Simulation summary

At the r²SCAN level, CsLiSO4 [F-43m] shows a r2SCAN electronic dielectric constant of 2.27.